First-principles data

When Nb4Se5Te3 (space group P3m1, trigonal) is calculated with PBE+D3(BJ) (remark: doubtful), the DOS near E_F (about ±0.4 eV) is 0.788 states/eV per atom.
When ZrWSn2Se4S4 (space group C2/m, monoclinic) ((100) biaxial strain, ε = +1.5%) is calculated with MS2 (remark: doubtful: the average over energy may be far from the value at the Fermi level itself, and can even change the other way), the DOS near E_F (about ±0.4 eV) is 0.421 states/eV per atom.
When Ti4V3MoN4 (space group Pmm2, orthorhombic) ((010) biaxial strain, ε = +1.5%) is calculated with LDA, the DOS near E_F (about ±0.4 eV) is 0.727 states/eV per atom.
We ran r²SCAN on Mn3AgN (space group P-4m2, tetragonal) ((001) biaxial strain, ε = -1.5%) and found that its DOS near E_F (about ±0.4 eV) is 0.487 states/eV per atom and its largest on-site spin moment is 3.606 μB. Measurements on unstrained Mn3AgN (Pm-3m) find an ordered moment of 3.1 μB (for Mn).
We ran PBE on Te2SeO9 (space group P-3m1, trigonal) (P = 16 GPa) (remark: doubtful) and found that its DOS near E_F (about ±0.4 eV) is 0.230 states/eV per atom.
When CrMoN2 (space group Cm, monoclinic) is calculated with WC, the DOS near E_F (about ±0.4 eV) is 0.539 states/eV per atom.
We ran PBEsol on TaTiN2 (space group P-6, hexagonal) ((0001) biaxial strain, ε = +0.75%) and found that its DOS near E_F (about ±0.4 eV) is 0.361 states/eV per atom, its E_strained − E_unstrained is 2.283 meV atom⁻¹ and its average in-plane stress (σ_xx + σ_yy)/2 (tensile > 0) is 4.545 GPa.
We ran PBE on AuScTe2 (space group P-6m2, hexagonal) (P = 2 GPa) and found that its DOS near E_F (about ±0.4 eV) is 0.420 states/eV per atom.
We ran PBE+D3(BJ) on WMo2VTe8 (space group Pm, monoclinic) and found that its DOS near E_F (about ±0.4 eV) is 0.364 states/eV per atom.
When ZrWAlC (space group P-3m1, trigonal) (P3m1 chemical order, 17% hetero-pairs) is calculated with PBE, the DOS near E_F (about ±0.4 eV) is 0.389 states/eV per atom.
We ran PBEsol on Zr2TiN3 (space group C2/m, monoclinic) (C2/m chemical order, 50% hetero-pairs) and found that its DOS near E_F (about ±0.4 eV) is 0.390 states/eV per atom.
When TiVO4 (space group Pc) is calculated with LDA, the DOS near E_F (about ±0.4 eV) is 0.421 states/eV per atom, the spin polarization P close to the Fermi level is 65.93 % and the largest on-site spin moment is 0.674 μB.